{"compound": "wurtzite AlN", "system": "Pt-on-Al substitution, charge-state-specific ground-state geometry", "method": "HSE", "remark": "a doubtful electronic state; it may have changed its form; not checked against measurements", "change in defect formation energy at -2% biaxial strain in the (001) plane for charge state -1, with the Fermi level at the VBM [meV]": 308}